First-principles data

compound; symmetry; case; functional; VBM depth below vacuum [eV]; experiment
orthorhombic indium gallium nitride (InGaN2); Pmc21, #26; (010) surface, 11.8 Å film; HSE06@PBE; 5.86; -
Cs2BrI; P4/mmm; (110) surface, 6.2 Å film; DFT (PBEsol); 5.20; -
rhombohedral InAlAsSb(11-20) surface; R3m, #160; 8.7 Å film; DFT (PBE); 4.91; -
K2MgH2F2; I4/mmm; (001) surface, 13.3 Å film; PBE+D3(BJ); 4.08; -
trigonal gallium aluminum phosphide (GaAl2P3); P3m1, #156; (11-20) surface, 9.7 Å film; DFT (r2SCAN); 5.83; -
monoclinic Hf2S3Se; Cm, #8; two-dimensional structure, 1 layer; hybrid DFT (HSE06); 6.51; -
rock-salt rubidium fluoride(001) surface; -; 5.7 Å film; DFT (PBE); 5.62; -
Bi2OS2; -; two-dimensional structure; r²SCAN+D3(BJ); 5.07; -
monoclinic antimony(III) sulfide; C2/m, #12; two-dimensional structure, 1 layer; PBE+D3(BJ); 6.08; -
monoclinic GeSiN2O(010) surface; Cc, #9; 8.5 Å film; DFT (PBEsol); 6.61; -
BiSb3Se2Te4; Pm; sheet, 2 layers; PBEsol+D3; 4.88; -
rhombohedral gallium aluminum phosphide (GaAlP2); R3m, #160; (11-20) surface, 11.6 Å film; MS2; 5.83; -
rhombohedral Al5P2As3(11-20) surface; R3m, #160; 4.0 Å film; DFT (PBE); 5.79; -
rhombohedral BiAlO3(11-20) surface; R3c, #161; 10.7 Å film; HSE06@PBE; 6.76; -
monoclinic indium(II) selenide; -; two-dimensional structure, 4 layers; PBE+D3(BJ); 5.43; -
zinc-blende aluminium antimonide(110) surface; -; 10.9 Å film; DFT (PBE); 4.67; ionisation energy = 5.22 eV (single crystal, (110) face, 2e+17 carriers per cm³, 300 K, p-type, photoemission threshold)